First-principles data

r²SCAN run on orthorhombic CaIr2B2 in #70, (010)-oriented surface, 9.2 Å thin film finished: density of electronic states g(E) within roughly 0.2 eV on either side of the Fermi level = 0.371 states/eV per atom
vdW-DF-cx run on cubic K2TaNbO6 in #225 finished: average volume per atom = 12.9 Å3/atom